Computed values

## Ca1 Mg2 Mo1 N4 [Pmn21]
DFT (r2SCAN) results
Mo–N nearest-neighbor distance: 1.85 Å
Mg–N nearest-neighbor distance: 2.08 Å
Ca–N nearest-neighbor distance: 2.33 Å

## O4 Pd1 Te1 [Pbcn]
DFT (r2SCAN) results
Te–O nearest-neighbor distance: 1.88 Å
Pd–O nearest-neighbor distance: 2.15 Å